{"compound": "CaSb2S4", "space_group": "R-3m, #166", "method": "r2SCAN+D3(BJ)", "E_form [eV/atom]": -0.91}
{"compound": "InAgAu2Sb", "space_group": "P3m1, #156", "method": "PET-OMat-S (machine-learned potential)", "remark": "without LO-TO splitting", "top zone-centre optical mode [cm⁻¹]": 116}